Calculated properties

Q: What does PET-OMAD-S (machine-learned potential) give for the neutral point defect Se(S) (site 3 of 6) in ordered PtS1.5Se0.5 (#156) (36-atom supercell, referenced to the pure elements) (remark: doubtful: it includes the strain energy of another functional's geometry)?
A: The energy of formation is 0.03 eV.